Calculated properties

[PBEsol] AgCu2Sn (Pmm2): formation energy = 0.03 eV per atom
[SevenNet-l3i5 (machine-learned potential)] Hf5N5S2 (C2/m): formation energy = -1.61 eV per atom
[revPBE+D3] CsRbCd2F6 (Fm-3m): formation energy = -2.66 eV per atom
[PBE] GaPO4 (I-4) (remark: doubtful: it includes the strain energy of another functional's geometry): formation energy = -2.10 eV per atom [experimental value: GaPO4 (trigonal, P3121): formation enthalpy -1413 kJ/mol]
[PBE] Ga3Al3Sb3Bi2As (Cm): formation energy = -0.12 eV per atom
[PET-OMAD-S+D3(BJ) (machine-learned potential)] ZrSeS2 (Pm), two-dimensional (2D) nanosheet, number of layers: 1: formation energy = -1.22 eV per atom
[PBE+D3(BJ)] W3ReS6Se2 (Cm): formation energy = -0.71 eV per atom
[optB88-vdW] ordered W0.5Mo0.5Se2 (Pmma), two-dimensional (2D) nanosheet, number of layers: 1 (remark: doubtful: it includes the strain energy of another functional's geometry): formation energy = -0.51 eV per atom
[PET-OMAD-S (machine-learned potential)] ordered Si0.75Ge0.25 (P3m1): formation energy = 0.01 eV per atom
[optB88-vdW] WIr3O8 (R-3) (remark: doubtful: it includes the strain energy of another functional's geometry): formation energy = -1.35 eV per atom
[PBEsol] In3Ga3AsP2Sb3 (Pm): formation energy = -0.14 eV per atom
[PBE+D3(BJ)] ZrTiSe3Te (Pm): formation energy = -1.10 eV per atom
[PET-OMat-S+D3(BJ) (machine-learned potential)] Sc3In2AlN6 (P2/m): formation energy = -1.16 eV per atom
[RPBE] Sn3Si4Ge7 (R3m): formation energy = 0.10 eV per atom
[SevenNet-l3i5+D3(BJ) (machine-learned potential)] MgSn3O4 (Cm) (remark: doubtful: it relaxed to a cell whose proportions differ from the given one's by over 8%): formation energy = -1.49 eV per atom
[LDA] sulvanite-type Cu3TaSe4 (P-43m) (remark: doubtful: it includes the strain energy of another functional's geometry): formation energy = -0.35 eV per atom